Simulation summary

Crystal; Space group; Case; Theory; Result; lab value
vanadia; Pnma; -; r2SCAN; bulk elastic modulus 38 GPa; V2O5 (Pmmn): bulk modulus = 50 GPa
tetragonal dimanganese antimonide (001) surface; -; -; r2SCAN; specific surface energy 0.48 J/m2; -
spinel ZnIn2O4; Fd-3m; start: HSE06; G0W0 from HSE06 with spin-orbit coupling; computed E_gap 3.70 eV; -
Mg15PtS16; Im-3m; (100) surface; r2SCAN; specific surface energy 0.47 J/m2; -